First-principles data

Compound, System, Theory, Remark, Mo character of the CBM [%], Exchange splitting of the conduction band minimum (minority minus majority spin) [eV]
monoclinic β-Ga₂O₃ (C2/m) with 2.5% of the Ga atoms replaced by Mo (9.5×10²⁰ cm⁻³), "periodic array of neutral dopants, site beside 6 O, at the undoped r2SCAN lattice, no spin-orbit coupling", r²SCAN, not checked against measurements, 1.4, 0.009